According to MACE-MPA-0 (machine-learned potential), orthorhombic SnPbGe<sub>2</sub> (tin lead germanide) (Pmc2<sub>1</sub>) has a lowest zone-centre optic mode frequency (negative when imaginary) of 29.66 1/cm.
According to PET-OMat-S (machine-learned potential), Al4RuCo4Ni (P4/mmm) has a lowest zone-centre optic mode frequency (negative when imaginary) of 90.24 1/cm.
At the PET-OMat-S (machine-learned potential) level, Mg4PdAg2 (R-3m) shows a lowest zone-centre optic mode frequency (negative when imaginary) of 66.54 1/cm.
At the r²SCAN level, a freestanding sheet of TiS<sub>2</sub> (titanium sulfide) shows a lowest zone-centre optic mode frequency (negative when imaginary) of 131.4 1/cm.
According to HSE06+D3, orthorhombic CH<sub>3</sub>Br (Cmc2<sub>1</sub>) has a lowest zone-centre optic mode frequency (negative when imaginary) of 39.06 1/cm.
At the PET-MAD-S 1.6 (machine-learned potential) level, cubic UCu<sub>5</sub> intermetallic (F-43m) shows a lowest zone-centre optic mode frequency (negative when imaginary) of 95.07 1/cm.
At the PET-OMat-S (machine-learned potential) level, orthorhombic ordered Ba<sub>3</sub>ZnGa<sub>0.5</sub>In<sub>1.5</sub> (Immm) shows a lowest zone-centre optic mode frequency (negative when imaginary) of 20.31 1/cm.
According to PBEsol, cubic Li<sub>2</sub>RhGa intermetallic (F-43m) (+2.4% biaxial strain in the (001) plane) has a lowest zone-centre optic mode frequency (negative when imaginary) of 169.4 1/cm.
According to PBEsol, cubic PdIn<sub>2</sub> intermetallic (Fm-3m) has a lowest zone-centre optic mode frequency (negative when imaginary) of 130.9 1/cm.
According to SevenNet-l3i5 (machine-learned potential), rhombohedral O<sub>12</sub>Sb<sub>6</sub>Te (R-3) has a lowest zone-centre optic mode frequency (negative when imaginary) of 50.97 1/cm.
According to r2SCAN+D3(BJ), triclinic C<sub>8</sub>H<sub>6</sub>I<sub>4</sub> (P-1) (at 1.5 GPa) has a lowest zone-centre optic mode frequency (negative when imaginary) of 30.48 1/cm.
At the EAM (force field) level, tetragonal ZrPd<sub>2</sub>Cu intermetallic (I4/mmm) (remark: doubtful: it relaxed to a cell whose proportions differ from the given one's by over 8%) shows a lowest zone-centre optic mode frequency (negative when imaginary) of 112.8 1/cm.
At the PET-OMat-S (machine-learned potential) level, orthorhombic BCU (Cmcm) shows a lowest zone-centre optic mode frequency (negative when imaginary) of 117.8 1/cm.
According to CAM-B3LYP+SOC, tetragonal ordered Sr<sub>0.5</sub>Ca<sub>0.5</sub>CrO<sub>4</sub> (I-4m2) has a lowest zone-centre optic mode frequency (negative when imaginary) of 69.88 1/cm.
At the r2SCAN+D3(BJ) level, C4F12O5Sb2 (C2/c) (at 1 GPa) shows a lowest zone-centre optic mode frequency (negative when imaginary) of 35.10 1/cm.
According to MACE-MPA-0 (machine-learned potential), monoclinic La<sub>4</sub>SbSnTe<sub>2</sub> (P2/m) has a lowest zone-centre optic mode frequency (negative when imaginary) of 54.83 1/cm.
According to HSE06, SrScAg2Ga2 (P-3m1) has a lowest zone-centre optic mode frequency (negative when imaginary) of 69.04 1/cm.
At the MACE-MPA-0 (machine-learned potential) level, triclinic ordered Sr<sub>0.5</sub>Ca<sub>0.5</sub>Ti<sub>2</sub>O<sub>5</sub> (P1) shows a lowest zone-centre optic mode frequency (negative when imaginary) of 63.50 1/cm.
At the PBEsol level, tetragonal Fe<sub>2</sub>CoPt<sub>2</sub>Ni intermetallic (P4mm) shows a lowest zone-centre optic mode frequency (negative when imaginary) of 68.33 1/cm.
According to PBEsol, La2RhIn4Si2 (I4/mmm) has a lowest zone-centre optic mode frequency (negative when imaginary) of 61.35 1/cm.
According to PBEsol, trigonal YbHg<sub>2</sub>P<sub>2</sub> (ytterbium mercury phosphide) (P-3m1) has a lowest zone-centre optic mode frequency (negative when imaginary) of 49.67 1/cm.
At the PBEsol level, orthorhombic Hf<sub>2</sub>ZrMoN<sub>2</sub> (hafnium zirconium molybdenum nitride) (Amm2) shows a lowest zone-centre optic mode frequency (negative when imaginary) of -31.40 1/cm.
According to PET-MAD-S 1.6 (machine-learned potential), tetragonal ScHfSn intermetallic (P4/nmm) has a lowest zone-centre optic mode frequency (negative when imaginary) of 90.86 1/cm.
According to PBEsol, hexagonal Sr<sub>3</sub>Ir intermetallic (P6<sub>3</sub>22) has a lowest zone-centre optic mode frequency (negative when imaginary) of 52.94 1/cm.